DFT results

Crystal  Space group  Method  Zero point swelling [% of volume]  Volume at 300 K [Å³/atom]  Density at 300 K [g/cm³]  Static bulk modulus [GPa]  Bulk modulus at 0 K [GPa]  Bulk modulus at 300 K [GPa]
Nb₃AsTe₃  P6₃/m  r²SCAN  0.33  24.65  7.09  69  68  66